| compound | symmetry | system | theory | remark | ¹⁷O isotropic hyperfine coupling constant [MHz] | anisotropic ¹⁷O hyperfine coupling constant b (A∥ = a + 2b) [MHz] |
|---|---|---|---|---|---|---|
| polar orthorhombic HfO$_{2}$ | Pca2$_{1}$ | tantalum substituting for hafnium complexed with hydrogen in an interstitial position, charge -1, spin 1/2, about C1 symmetry, nucleus: O with 3 Hf at 2.05 to 2.14 Å and 1 Ta at 2.73 Å, 2.73 Å from the atom with the most spin | r2SCAN on HSE06 geometries | the electron may be partly the host's own; in a test radical the isotropic part was over 25% off the all-electron value | -10.8 | -1.03 |